With r2SCAN+rVV10, we obtain for SnCo₂Zr₂Te (112) in P4̄m2, no. 115 (spin polarisation off) a specific surface energy of 2.03 J/m2.